DFT results

With HSE06, we obtain for Hg2O12S3Zn2 [R-3c] a calculated band gap of 5.19 eV.
Calculations on S7Sc2Zr3 [P-1] with PBEsol yield a magnetic moment of 0.00 μB per atom.